surface-hydroxylated m-HfO₂(1̄11) (2.3 OH_t and 2.3 OH_br per nm²), Cl atom (bonded to Si, and to Hf of the surface; Cl-Si 2.14 Å, Cl-surface Hf 2.99 Å) of intact adsorbed SiCl4, coverage 0.76 per nm² / r2SCAN+rVV10 (remark: at best metastable, as a reacted form is lower) / Δz above the uppermost heavy atom of the adsorbate-free surface: 1.3 Å
clean (0001) surface of ruthenium, F atom (bonded to W; F-W 1.88 Å) of intact adsorbed WF6, coverage 0.99 per nm² / r2SCAN+rVV10 / Δz above the uppermost heavy atom of the adsorbate-free surface: 4.0 Å